First-principles data

Formula & Symmetry & Functional & Result \\
\hline
HgFeO3 & P21/m & r2SCAN+U+rVV10 & mean Bader basin volume (Hg) 19.2 Å³; mean Bader basin volume (Fe) 8.4 Å³; mean Bader basin volume (O) 13.6 Å³ \\
C$_{12}$H$_{16}$N$_{2}$O$_{5}$S & P$\bar{1}$, No. 2 & r2SCAN+rVV10 & mean Bader basin volume (C) 9.0 Å³; mean Bader basin volume (H) 5.6 Å³; mean Bader basin volume (O) 17.4 Å³; mean Bader basin volume (N) 15.2 Å³; mean Bader basin volume (S) 5.6 Å³ \\
Na$_{3}$PaTi$_{2}$Te$_{6}$ & C2/m, No. 12 & r2SCAN+rVV10 & mean Bader basin volume (Na) 9.9 Å³; mean Bader basin volume (Pa) 22.5 Å³; mean Bader basin volume (Ti) 12.9 Å³; mean Bader basin volume (Te) 43.2 Å³ \\
Ca3Sn2 & P43212 & DFT (r2SCAN) & mean Bader basin volume (Ca) 16.7 Å³; mean Bader basin volume (Sn) 50.6 Å³ \\
LaPdGa$_{2}$ & Cmmm, No. 65 & DFT (r2SCAN) & mean Bader basin volume (La) 22.9 Å³; mean Bader basin volume (Pd) 21.7 Å³; mean Bader basin volume (Ga) 20.4 Å³ \\
Sc$_{3}$HfRu$_{4}$ & R$\bar{3}$m, No. 166 & DFT (r2SCAN) & mean Bader basin volume (Sc) 9.9 Å³; mean Bader basin volume (Hf) 13.2 Å³; mean Bader basin volume (Ru) 22.0 Å³ \\
TbCd$_{3}$ & Cmcm, No. 63 & DFT (r2SCAN) & mean Bader basin volume (Tb) 19.3 Å³; mean Bader basin volume (Cd) 24.6 Å³ \\
HfZr$_{2}$InB & P4/mmm, No. 123 & DFT (r2SCAN) & mean Bader basin volume (Hf) 17.2 Å³; mean Bader basin volume (Zr) 16.4 Å³; mean Bader basin volume (In) 32.5 Å³; mean Bader basin volume (B) 16.9 Å³ \\
Eu$_{3}$Ni$_{4}$Ga$_{4}$ & I$\bar{4}$3m, No. 217 & DFT (r2SCAN) & mean Bader basin volume (Eu) 20.2 Å³; mean Bader basin volume (Ni) 15.4 Å³; mean Bader basin volume (Ga) 20.3 Å³ \\
Y$_{8}$PtIn$_{2}$ & C2/m, No. 12 & DFT (r2SCAN) & mean Bader basin volume (Y) 23.2 Å³; mean Bader basin volume (Pt) 43.0 Å³; mean Bader basin volume (In) 44.1 Å³ \\
CaZn$_{3}$ & Pnma, No. 62 & DFT (r2SCAN) & mean Bader basin volume (Ca) 13.9 Å³; mean Bader basin volume (Zn) 20.4 Å³ \\
Ba2Ga4AlGe3 & P-4m2 & DFT (r2SCAN) & mean Bader basin volume (Ba) 26.2 Å³; mean Bader basin volume (Ga) 21.5 Å³; mean Bader basin volume (Al) 17.2 Å³; mean Bader basin volume (Ge) 24.7 Å³ \\
CaO$_{2}$ (calcium peroxide) & I4/mmm, No. 139 & DFT (r2SCAN) & mean Bader basin volume (Ca) 11.1 Å³; mean Bader basin volume (O) 12.4 Å³ \\
LaPdZn & P$\bar{6}$2m, No. 189 & DFT (r2SCAN) & mean Bader basin volume (La) 22.3 Å³; mean Bader basin volume (Pd) 24.4 Å³; mean Bader basin volume (Zn) 18.8 Å³ \\
K2PuNb3O12 & R-3m, rhombohedral & r2SCAN+U & mean Bader basin volume (K) 24.2 Å³; mean Bader basin volume (Pu) 13.0 Å³; mean Bader basin volume (Nb) 8.9 Å³; mean Bader basin volume (O) 16.2 Å³ \\
C$_{14}$H$_{12}$F$_{2}$N$_{6}$O$_{2}$S & P$\bar{1}$, No. 2 & r2SCAN+rVV10 & mean Bader basin volume (C) 9.3 Å³; mean Bader basin volume (H) 5.8 Å³; mean Bader basin volume (O) 17.4 Å³; mean Bader basin volume (N) 15.4 Å³; mean Bader basin volume (S) 5.5 Å³; mean Bader basin volume (F) 15.7 Å³ \\
Hf$_{3}$PdSb$_{7}$ & Pnma, No. 62 & DFT (r2SCAN) & mean Bader basin volume (Hf) 15.5 Å³; mean Bader basin volume (Pd) 19.5 Å³; mean Bader basin volume (Sb) 27.0 Å³ \\
Ca$_{2}$AgUS$_{5}$ & Cmc2$_{1}$, No. 36 & DFT (r2SCAN) & mean Bader basin volume (Ag) 20.9 Å³; mean Bader basin volume (Ca) 14.4 Å³; mean Bader basin volume (U) 18.2 Å³; mean Bader basin volume (S) 29.4 Å³ \\
Ca$_{4}$Ag$_{2}$Sn & R$\bar{3}$m, No. 166 & DFT (r2SCAN) & mean Bader basin volume (Ca) 17.2 Å³; mean Bader basin volume (Ag) 45.7 Å³; mean Bader basin volume (Sn) 42.4 Å³ \\
Cs$_{3}$CeAc$_{3}$Te$_{8}$ & R$\bar{3}$m, No. 166 & r2SCAN+rVV10 & mean Bader basin volume (Cs) 41.3 Å³; mean Bader basin volume (Ce) 21.8 Å³; mean Bader basin volume (Ac) 27.9 Å³; mean Bader basin volume (Te) 54.4 Å³ \\
Mg$_{2}$Au$_{3}$Al & Cmmm, No. 65 & DFT (r2SCAN) & mean Bader basin volume (Mg) 5.7 Å³; mean Bader basin volume (Au) 27.8 Å³; mean Bader basin volume (Al) 7.3 Å³ \\
MgHfZn11 & C2/m & DFT (r2SCAN) & mean Bader basin volume (Mg) 5.3 Å³; mean Bader basin volume (Hf) 17.5 Å³; mean Bader basin volume (Zn) 15.6 Å³ \\
La7Rh2Te2 & Cm & DFT (r2SCAN) & mean Bader basin volume (La) 28.6 Å³; mean Bader basin volume (Rh) 33.0 Å³; mean Bader basin volume (Te) 41.2 Å³ \\
Zr$_{2}$Co$_{2}$Ni & C2/c, No. 15 & DFT (r2SCAN) & mean Bader basin volume (Zr) 14.2 Å³; mean Bader basin volume (Co) 15.4 Å³; mean Bader basin volume (Ni) 15.6 Å³ \\